Calculated properties

Q: What does r²SCAN give for an N-vacancy–2H complex near the interface of a SiO2 overlayer on the polar GaN faces (1.3 Å into the GaN from interface 1, the Ga face, (0001), of GaN against SiO2) (remark: one site in one model; the defect moves or rebonds away from this site; includes a wider rearrangement of the stack; its depth differs with its charge; not checked against measurements)?
A: The binding energy (positive if bound) relative to 2 separate atoms of interstitial H 4.8 Å into the GaN (Fermi level at the CBM of GaN) is 4.60 eV.

Q: What does PBEsol ΔSCF on HSE06 geometries give for a Si atom (bonded to 3 O at 1.64 to 1.66 Å and 1 Si at 2.59 Å; 1.9 Å from the defect's centre; 2.1 Å into the amorphous SiO2 from the interface at the Si face (0001) of 4H-SiC) at an O vacancy with added F (charge -1; 0.8 Å into the amorphous SiO2 from the interface at the Si face (0001) of 4H-SiC) in a stack of 4H-SiC with SiO2 films on its polar faces (remark: atoms' shifts narrowly missed their lab check; one small model of the interface; the passivant doesn't stay bonded at the defect; the frozen core made Si's shifts 12% too large in test molecules)?
A: The Si 2p binding energy shift with respect to the same atom without the defect is -1.22 eV, the contribution of initial-state effects to the silicon 2p XPS shift compared with the same atom without the defect is -0.45 eV and the final-state term of ΔEB(Si 2p) relative to the same atom in the defect-free model is -0.77 eV.

Task: estimate the r²SCAN result for an In atom (bonded to 5 O at 2.02 to 2.18 Å) in amorphous In-Ga-Zn oxide (In:Ga:Zn = 10:1:1) (defect-free, quenched sample 5) (remark: such values missed their lab check, which had only other elements; a learned potential made the glass).
Answer: quadrupole coupling constant C_Q of ¹¹⁵In -157 MHz and quadrupole asymmetry parameter η 0.81

Q: What does PBE0-D3(BJ)//ωB97X-D3(BJ) give for the gas-phase dissociative electron attachment e⁻ + PH(NEtMe)2 → P(NEtMe)2⁻ + H (remark: not checked against measurements)?
A: The 0 K thermochemical limit for the reaction is 2.59 eV.

Task: estimate the r2SCAN+rVV10 result for an individual ruthenium atom adsorbed on the (111) surface of gold under an equibiaxial compressive strain of 3% (remark: not checked against measurements).
Answer: Ea for hopping along the fast-diffusion direction 0.106 eV

Q: What does rev-vdW-DF2 give for the band of the Si-O stretch of O bonded to Mg and Si (the lower in wavenumber of 2 such; one mode per cell) at the reacting site before the step Mg-O-H* + HfCl4 → Mg-O-HfCl3* + HCl (earlier: MgCp2 binds at O-H and loses Cp as CpH, then H2O replaces the grafted group's Cp with OH, releasing CpH) on alpha-cristobalite SiO2 (101) surface carrying 4.9 × 10¹⁴ single silanols/cm² (1.6 nm² cell) (remark: not checked against measurements; other bonds also changed, which the equation doesn't show)?
A: The absolute IR intensity A per cell (E-field perpendicular to the surface) is 52 km/mol.

Q: What does r2SCAN+rVV10 on rescaled rev-vdW-DF2 geometries give for Ag substituted for a single top-layer Ti atom at the Si/Ti-terminated (131) face of C54-structured TiSi2 (axes a < b < c) (remark: the same calculation in rev-vdW-DF2 missed its lab check on pure metals)?
A: The Ag_Ti defect formation energy with chemical potentials from solid Ag and solid Ti is 1.19 eV and the ΔE_seg (this site minus the equivalent site at 4.6 Å depth) is -2.09 eV.

Task: estimate the PBEsol ΔSCF on r2SCAN+rVV10 geometries result for a surface Ta atom (bonded to 5 N, and to Sn of the adsorbate; 0.7 Å below the adsorbate-free surface's top heavy atom) beside reacted Sn(NMe2)4 (split into C6H18N3Sn (on Ta) and C2H6N (on Ta)) on bare cubic TaN(100), distorted (coverage 0.65 per nm²) (remark: its lab check passed, but had no case like this; the thin slab distorts; the surface is metastable, as it has a lower form; the slab is probably too thin, so it may be 0.4 eV off; its calibration, in a metal, may not carry over; other products may be lower).
Answer: Ta 4f7/2 binding energy (referenced to the Fermi level, calibrated to one measured line) 23.61 eV

Q: What does rev-vdW-DF2 give for the reaction Al(CH3)3* → Al(CH3)2* + CH3* on Al-terminated γ-TiAl(110) precovered with 8.8 Cl per nm² (1.37 nm² cell) (remark: this method missed its lab check on clean surfaces' barriers; the layer has a lower arrangement that the search missed; the surface itself rearranges; counts from the reactant's rearranged layer; the search may have missed a lower arrangement of the layer; may include a further rebuilding of the surface; the layer is metastable; any barrier to entering the layer is left out)?
A: The energy of the activated complex relative to the reactant in the gas phase is -0.34 eV.

Task: estimate the transition-state theory on r2SCAN+rVV10 with PBEsol's prefactor result for one Zn adatom at the A step of Pd(111), the step with a square microfacet (remark: this method missed its lab check on barriers; the slab's magnetism may be an artefact; the prefactor is assumed, and may be tenfold off).
Answer: interlayer mass-transport rate per path, exchange mechanism, downward, at 25 °C 2.4e+06 s⁻¹, interlayer mass-transport rate per path, exchange mechanism, downward, at 100 °C 3.7e+07 s⁻¹, interlayer mass-transport rate per path, exchange mechanism, downward, at 250 °C 8.7e+08 s⁻¹ and interlayer mass-transport rate per path, exchange mechanism, downward, at 400 °C 5e+09 s⁻¹

Q: What does HSE06 ΔSCF on r2SCAN+rVV10 geometries give for an F atom (bonded to Si of the surface) of reacted SiF4 (split into F3Si (on Ge) and F (on Si)) on bare Si0.5Ge0.5(100), with buckled dimers (p(2×2)) (coverage 0.82 per nm²) (remark: not checked against measurements; one random arrangement of the alloy; other products may be lower)?
A: The ΔBE(F 1s) vs. F bonded to Si in SiF4(g) is -4.30 eV.

Task: estimate the r2SCAN on HSE06 geometries result for Ni on Zr's site in monoclinic ZrO2 [P21/c] (charge +1, spin 1/2, about C1 symmetry, nucleus: O with 1 Ni at 1.87 Å and 3 Zr at 2.19 to 2.32 Å, 3.8 Å from the atom with the most spin) (remark: a lower, rearranged state exists; in a test radical the isotropic part was over 25% off the all-electron value).
Answer: ¹⁷O Fermi contact term 5.67 MHz and electron–nuclear dipolar coupling constant T for ¹⁷O (A∥ = A_iso + 2T) 2.94 MHz

Task: estimate the HSE06 result for a Pd dopant on a Ga site in AsGa (charge 0, spin 3/2, about Td symmetry, nucleus: Ga with 4 As at 2.45 to 2.46 Å, 3.99 Å from the atom with the most spin, mean of 12 alike) (remark: the ground state is unsure).
Answer: Voronoi spin population of the atom 0.022 electrons, atomic s spin population ρs (PAW sphere) 0.002 electrons, p-projected spin magnetization within the atom's PAW sphere 0.009 electrons and d contribution to the site's PAW-sphere spin magnetisation 0.007 electrons

Task: estimate the PBEsol ΔSCF on r2SCAN+rVV10 geometries result for an F atom (bonded to Ga and In of the surface) of reacted ClF3 (split into Cl (on As and In), F (on Ga), F (on In) and F (on Ga and In)) on clean In0.5Ga0.5As(110) (coverage 0.69 per nm²) (remark: not checked against measurements; the alloy is an ordered stand-in; other products may be lower).
Answer: ΔBE F 1s vs. gaseous ClF3 reference averaged over 3 F atoms bonded to Cl -4.30 eV

Q: What does optB88-vdW//rev-vdW-DF2 give for SiH2Br2* → SiH2Br* + Br* on Si-terminated HfSi(210) (b < c < a) (remark: the same calculation in rev-vdW-DF2 missed its lab check; it probably has a faster way to split)?
A: The forward barrier Ea,fwd, referenced to the adsorbed reactant is 0.28 eV and the energy of the activated complex relative to the reactant in the gas phase is -1.72 eV.

Q: What does LAK ΔSCF on r2SCAN geometries give for a Ga atom (with a share of the trapped electrons; neighbours O at 1.85, 1.95 and 2.01 Å; nearest metal In at 2.55 Å; 2.34 Å from the defect) at an O vacancy holding one H (charge -1; as H on metal; the missing O was bonded to 2 In, 1 Ga and 1 Zn; nearest metals In at 1.7 Å, Zn at 2.2 Å, Ga at 2.3 Å, In at 3.1 Å and Ga at 3.4 Å) in non-crystalline In–Ga–Zn oxide with [In]:[Ga]:[Zn] = 2:3:1 (remark: not checked against measurements; a learned potential made the glass; it may ionize in a larger cell; metals trap two of the electrons, and in HSE06 such forms are almost never as stable as charge +1; without the cell's charged background, about 0.2 eV higher per unit of positive charge)?
A: The Ga 2p core-level shift (CLS) from the mean Ga binding energy in the pristine film is -0.94 eV.

Q: What does RPBE give for Hf at the (10-12)[1-210] symmetric tilt grain boundary in hcp Ru (one solute atom per 0.69 nm²) (remark: only its sign in r2SCAN was checked against measurements)?
A: The Rice-Wang strengthening energy per solute atom (positive = strengthening, negative = embrittling), solute in its most stable site on either fracture surface is -0.18 eV.

Q: What does ωB97M-V/C-PCM//B3LYP-D4 give for aqueous H2O2 + NH3 oxidation of the Ge–H bond of GeH3-H (3 further explicit waters, etchant at 1 mol/L, its parts already together, one-step oxidation) (remark: this method missed its lab check)?
A: The ΔGRC relative to isolated reactants (T = 25 °C) is 34.3 kJ/mol and the ΔGPC relative to isolated reactants (T = 25 °C) is -328.6 kJ/mol.

Q: What does transition-state theory on PBEsol give for a single P adatom on Rh(110) (remark: the same calculation in r2SCAN+rVV10 missed its lab check on barriers)?
A: The per-path rate constant for hopping in the direction with the second-lowest barrier at 25 °C is 9.3e-10 s⁻¹, the per-path rate constant for hopping in the direction with the second-lowest barrier at 100 °C is 1.9e-05 s⁻¹, the per-path rate constant for hopping in the direction with the second-lowest barrier at 250 °C is 1.5 s⁻¹ and the per-path rate constant for hopping in the direction with the second-lowest barrier at 400 °C is 800 s⁻¹.

Task: estimate the r²SCAN result for interstitial Ga near the interface of amorphous HfO2 on amorphous InGaZn4O7 (1.0 Å into the amorphous InGaZn4O7 from interface 2, bonded to 5 O at charge +3, Fermi level at the VBM of amorphous InGaZn4O7, against α-Ga) (remark: one site in one model; includes a wider rearrangement of the stack; the defect moves or rebonds away from this site; not converged with the cell's size; not checked against measurements).
Answer: formation energy (q = +3) -7.22 eV

Q: What does HSE06 give for Si on Y's site next to Si on Y's site in cubic Y2O3 [Ia-3] (charge +1, spin 1/2, on the Y site with 6 O at a mean 2.28 Å and the Y site with 6 O at a mean 2.28 Å, about C1 symmetry, nucleus: O with 4 Y at 2.22 to 2.39 Å, 2.39 Å from the atom with the most spin) (remark: this charge is never the stable one)?
A: The principal component of A(¹⁷O) with the smallest absolute value is -13.5 MHz, the principal component of A(¹⁷O) with the second-largest magnitude is -13.8 MHz, the principal component of A(¹⁷O) with the largest absolute value is -23.7 MHz and the core contribution to the ¹⁷O Fermi contact term is 2.18 MHz.

Q: What does LAK on r2SCAN geometries give for an O atom (bonded to 1 In and 2 Zn; 3.49 Å from the defect) at an O vacancy (charge +2; the missing O was bonded to 2 In and 2 Zn; nearest metals Zn at 2.2 Å, Zn at 2.7 Å, In at 2.8 Å, In at 3.0 Å and Zn at 3.1 Å) in a-InZnO (In:Zn = 1:2) (remark: such values missed their lab check; a learned potential made the glass)?
A: The electric quadrupole coupling constant C_Q of the O-17 nucleus is 2.60 MHz.

Q: What does HSE06 give for interstitial H near the interface of SiO2 on relaxed Si0.5Ge0.5(001) (8.6 Å into the Si0.5Ge0.5 from interface 1, bonded to 2 Si at charge +1, bonded to 1 Si at charge -1) (remark: one site in one model; a metastable level; this method missed its lab check)?
A: The vertical charge transition level above the Si0.5Ge0.5 VBM (charge +1 → 0) is 0.73 eV, the reorganization energy in the final charge state, q = +1 → 0 is 0.08 eV, the vertical charge transition level above the Si0.5Ge0.5 VBM (charge 0 → +1) is 0.57 eV, the reorganization energy in the final charge state, q = 0 → +1 is 0.08 eV and the ΔQ between the relaxed geometries of charge states +1 and 0 is 1.4 amu^½ Å.

Task: estimate the r2SCAN+rVV10 result for the reaction Si-O + H2 → Si-H + H-O of one molecule with one Si-O bond in non-crystalline ZrSiO4 (at one 1.59 Å bond picked for a low transition state, with the attacked Si bonded to 4 O, and the leaving O to 1 Si and 1 Zr at an angle of 126° to the bond) (remark: barely checked against measurements; a learned potential made the glass; other bonds change too; probably about 0.2 eV too low, to judge by coupled cluster on molecules; the search is unsure in glasses with a metal; the highest of 2 saddles; the attacked bond doesn't fully break).
Answer: barrier height ΔE‡ relative to the infinitely separated molecule and glass 1.41 eV and energy barrier relative to the most stable pre-reaction complex at the bond 1.34 eV

Task: estimate the HSE06 on r2SCAN geometries result for an O atom (bonded to 4 Zn at 1.92 to 2.12 Å) in a-InZnO (In:Zn = 1:5) (defect-free, quenched sample 6) (remark: such values missed their lab check; a learned potential made the glass; the sign means little, as η is near 1).
Answer: electric quadrupole coupling constant C_Q of the O-17 nucleus -2.11 MHz

Q: What does r2SCAN-D4//ωB97X-D3(BJ) give for the bimolecular gas-phase insertion step SiCl2 + Ta(CH3)3Cl2 → Ta(SiCl2CH3)(CH3)2Cl2 (remark: the same calculation in ωB97M-V missed its lab check on transition metals' reaction enthalpies)?
A: The molar reaction enthalpy ΔrH at T = 298 K is -176.9 kJ/mol.

Task: estimate the r2SCAN+rVV10 result for monolayer SiGeSeTe adopting the SnS structure, with Si and Se located above Ge and Te (in a form that is relaxed from a start with the two planes slid opposite ways, and the metals close together between the chalcogens, on the polar form's lattice) (remark: not checked against measurements; the gap closes away from the polar form, so it's sensitive to the k-mesh).
Answer: energy referenced to the polar state -394.14 meV per 4-atom cell

Task: estimate the rev-vdW-DF2 result for SiH2I on Si-terminated NbSi2(10-12) with a preadsorbed CH3 density of 7.8 × 10¹⁴ cm⁻² (1.53 nm² cell) (remark: the surface itself rearranges; an adsorbed state may be short-lived; may include a further rebuilding of the surface).
Answer: d(Si_ads–Nb_surf), shortest 2.59 Å, shortest Si-Si bond length at the adsorbate/surface interface 2.80 Å, d(H_ads–Nb_surf), shortest 1.91 Å, r_max(Si–H), adsorbate-internal bonds 1.59 Å and intramolecular Si–I bond length of the adsorbed species 2.57 Å

Q: What does RPBE give for a pair made of a C dopant on a S site and a C dopant on a S site in 2H-S2W [P6_3/mmc, hexagonal] (2H polytype, at the measured lattice, charge 0, D3h symmetry, local vibrational mode: the 3rd highest of 5, shared by the defect's C and C, 2-fold degenerate)?
A: The harmonic frequency ω is 663 1/cm.

Q: What does r²SCAN give for an O atom (bonded to 3 Ga; 3.61 Å from the defect) at an O vacancy (charge 0; the missing O was bonded to 1 In and 2 Ga; nearest metals In at 1.8 Å, Ga at 1.8 Å, Ga at 3.0 Å, Ga at 3.1 Å and Ga at 3.5 Å) in amorphous In-Ga oxide (In:Ga = 1:5) (remark: not checked against measurements; a learned potential made the glass; with the core hole its sign may differ)?
A: The initial-state oxygen 1s core-electron binding energy minus its mean value in the film without defects is 0.25 eV and the initial-state ΔBE(O 1s) vs. the same atom without the defect is -0.05 eV.

Task: estimate the r2SCAN ΔSCF on r2SCAN+rVV10 geometries result for a Mg atom (in C5H5Mg; bonded to 5 C, and to 4 Cu of the surface) of reacted MgCp2 (split into C5H5Mg (on Cu) and C5H5 (on Cu)) on clean (100) surface of copper (coverage 0.99 per nm²) (remark: its lab check passed, but had no case like this; its calibration, in a metal, may not carry over; other products may be lower).
Answer: Mg 2p3/2 binding energy (referenced to the Fermi level, calibrated to one measured line) 49.86 eV

Task: estimate the rev-vdW-DF2 result for SiHCl3* on iPr-DAD-precovered Si-terminated CoSi2(111) (0.7 iPr-DAD per nm²) (1.49 nm² cell, iPr-dad: 1,4-diisopropyl-1,4-diazabutadiene) (remark: this method missed its lab check on clean surfaces; the clean surface's cell may differ in width).
Answer: change in adsorbate binding energy from the clean surface (positive = weakened, negative = strengthened) -0.12 eV